{"formula": "Mg4Hf2Zr2Cu3AgIn4", "sg": "Cmm2", "xc": "DFT (r2SCAN)", "energy of mixing from Mg4Hf4Cu3AgIn4 and Mg4Zr4Cu3AgIn4 in the P-43m structure [meV/atom]": -2.061}